Simulation summary

nitrogen substituting for oxygen together with added hydrogen near the amorphous HfO₂/amorphous InGaZn₄O₇ interface, within non-crystalline InGaZn₄O₇, 2.7 Å from interface no. 1 / HSE06 (remark: one site in one model; includes a wider rearrangement of the stack; an unsure charge correction; its depth differs with its charge; the passivant doesn't stay bonded at the defect; not checked against measurements) / H dissociation energy to interstitial H 5.8 Å into a-InGaZn₄O₇, E_F at the VBM of a-InGaZn₄O₇ 0.09 eV / E_bind (> 0 if bound) relative to interstitial H 5.8 Å into amorphous InGaZn₄O₇, E_F at mid-gap (a-InGaZn₄O₇) 0.78 eV